r²SCAN+rVV10 run on cubic GaAl3Sb4 [#215] finished: rms displacement along one axis at 0 K (Ga) = 0.045 Å, rms displacement along one axis at 0 K (Al) = 0.054 Å, rms displacement along one axis at 0 K (Sb) = 0.039 Å